First-principles data

## Au2Tl2I3Br5 in P1, biaxially strained by +3% in the (001) plane
r²SCAN+rVV10 results
largest Tl–ligand distance in the first coordination shell: 4.266 angstrom
lattice strain perpendicular to the (001) planes: -2.113 %